First-principles data

## SiH2F2* decomposition to SiH2F* + F* on the Si termination of C49-TiSi2(021) in the a < c < b cell setting
rev-vdW-DF2 results
remark: this method missed its lab check
activation barrier from the adsorbed reactant: 0.64 eV
energy of the transition state relative to the gas-phase reactant: 0.42 eV

## the reaction IrO(acac)* → Ir(acac)* + O* on Ir(111), acac: acetylacetonate
r²SCAN+rVV10//rev-vdW-DF2 results
remark: the same calculation in rev-vdW-DF2 missed its lab check
activation barrier from the adsorbed reactant: 0.70 eV

## the reaction cyclo[CCHCHCHCH]* → CHCHCHCHC* on Al/Ni-terminated NiAl(110)
RPBE//rev-vdW-DF2 results
activation barrier from the adsorbed reactant: 1.22 eV

## the reaction HN(CH3)2* → N(CH3)2* + H* on Si-terminated hexagonal MoSi2(10-11)
r²SCAN+rVV10//rev-vdW-DF2 results
remark: the same calculation in rev-vdW-DF2 missed its lab check
activation barrier from the adsorbed reactant: 0.96 eV
energy of the transition state relative to the gas-phase reactant: -0.44 eV

## dissociation of adsorbed CH2CH into adsorbed CH2 and CH on Ni/Si-terminated NiSi(010) (lattice parameters b < a < c)
RPBE//rev-vdW-DF2 results
remark: the surface itself rearranges; the barrier may be too low, as DFT didn't follow the whole path
activation barrier from the adsorbed reactant: 1.36 eV

## the reaction CH3N(C)CHCH* → CH3N(C)CHC* + H* on Al/Co-terminated CoAl(110)
rev-vdW-DF2 results
remark: this method missed its lab check; the program warned about an electronic state
activation barrier from the adsorbed reactant: 0.24 eV

## elementary step CH2NCH2* + * → CH2NCH* + H* on Cu(111)
RPBE//rev-vdW-DF2 results
activation barrier from the adsorbed reactant: 1.12 eV

## dissociation of adsorbed CCN into C2* and N* on Si-terminated TaSi2(10-12)
r²SCAN+rVV10//rev-vdW-DF2 results
remark: the same calculation in rev-vdW-DF2 missed its lab check; the surface itself rearranges
activation barrier from the adsorbed reactant: 1.33 eV

## reaction IrCp(CO)2* → Ir(CO)2* + (Cp)* on Si-terminated IrSi(011) (axes b < a < c)
optB88-vdW//rev-vdW-DF2 results
remark: the same calculation in rev-vdW-DF2 missed its lab check
activation barrier from the adsorbed reactant: 0.09 eV
energy of the transition state relative to the gas-phase reactant: -1.96 eV

## breakup of surface-bound CCHCHC into adsorbed CHCHC and a C adatom on the aluminum-terminated (110) face of gamma-phase TiAl
rev-vdW-DF2 results
remark: this method missed its lab check
activation barrier from the adsorbed reactant: 1.51 eV

## Ti(HF)NF* formation from Ti(NH)F2* on N/Ti-terminated TiN(100)
r²SCAN+rVV10//rev-vdW-DF2 results
remark: the same calculation in rev-vdW-DF2 missed its lab check
activation barrier from the adsorbed reactant: 2.96 eV

## the reaction chain-C6* → CCCC* + C2* on Al/Rh-terminated RhAl(110), chain-C6: a chain of bare carbon atoms
RPBE//rev-vdW-DF2 results
activation barrier from the adsorbed reactant: 1.87 eV

## Ta(NH2)* + HI* formation from Ta(NH2)(HI)* on the (10-11) plane of ε-TaN with a terminating N layer
optB88-vdW//rev-vdW-DF2 results
remark: the same calculation in rev-vdW-DF2 missed its lab check
activation barrier from the adsorbed reactant: 0.32 eV

## reaction Mo(C6H6)2* → Mo(cyclo[CCHCHCHCHCH])(C6H6)* + H* on Mo(110) precovered with 11.4 H per nm², slab cell with a surface area of 1.75 nm²
RPBE//rev-vdW-DF2 results
remark: the barrier may be too high, as the path starts above the reactants' lowest state; the reactant is unbound in this method, so this means little
activation barrier from the adsorbed reactant: 0.52 eV

## reaction CH3C(CH2)C(CH2)(CH3)O* → dmbd* + O* on Ru(10-11), dmbd: 2,3-dimethylbutadiene
rev-vdW-DF2 results
remark: this method missed its lab check
activation barrier from the adsorbed reactant: 0.40 eV

## elementary step PF2O* + * → PFO* + F* on Rh(111)
rev-vdW-DF2 results
remark: this method missed its lab check
activation barrier from the adsorbed reactant: 1.16 eV

## reaction AlH2(EtCp)* → AlH2* + (EtCp)* on Al-terminated RuAl(100)
r²SCAN+rVV10//rev-vdW-DF2 results
remark: the same calculation in rev-vdW-DF2 missed its lab check
activation barrier from the adsorbed reactant: 0.90 eV
energy of the transition state relative to the gas-phase reactant: -1.94 eV

## elementary step C2H4* → 2 CH2* on TiSi(210) with Si termination (indexed with b < c < a)
rev-vdW-DF2 results
remark: this method missed its lab check
activation barrier from the adsorbed reactant: 1.08 eV
energy of the transition state relative to the gas-phase reactant: 0.31 eV

## the reaction NbCp(CO)4* → NbCp(CO)3* + CO* on Si-terminated NbSi2(10-12)
rev-vdW-DF2 results
remark: this method missed its lab check
activation barrier from the adsorbed reactant: 0.34 eV
energy of the transition state relative to the gas-phase reactant: -1.25 eV

## the reaction OSiO* → SiO* + O* on Al-terminated Al3Ti(110)
rev-vdW-DF2 results
remark: this method missed its lab check; the surface itself rearranges
activation barrier from the adsorbed reactant: 0.37 eV

## carbon-depositing step CH2C* → CH2* + C* on the (0001) face of cobalt
RPBE//rev-vdW-DF2 results
activation barrier from the adsorbed reactant: 1.67 eV

## the reaction CH3NCH* → CH3N* + CH* on W(110)
optB88-vdW//rev-vdW-DF2 results
remark: the same calculation in rev-vdW-DF2 missed its lab check
activation barrier from the adsorbed reactant: 0.53 eV

## cyclo[CH2CH2CH2CH2CHCH]* -> cyclo[CH2CH2CH2CHCHCH]* + H* on Si-terminated Mo5Si3(110)
RPBE//rev-vdW-DF2 results
activation barrier from the adsorbed reactant: 0.97 eV
energy of the transition state relative to the gas-phase reactant: 0.64 eV

## MoOCl* decomposition to MoCl* + O* over Mo/N-terminated β-Mo2N(001)
r²SCAN+rVV10//rev-vdW-DF2 results
remark: the same calculation in rev-vdW-DF2 missed its lab check
activation barrier from the adsorbed reactant: 1.77 eV